Calculated properties

PBEsol gives P diffusion in fcc Cu (bulk) (remark: the same calculation in r2SCAN missed its lab check) a relative energy of substitutional P, referenced to the most stable P state there of 0.00 eV, an energy of the P–vacancy complex on Cu sites above the most stable P configuration there of 1.01 eV and a ΔE_int for P (interstitial or interstitialcy, relative to the most stable P state there) of 2.41 eV.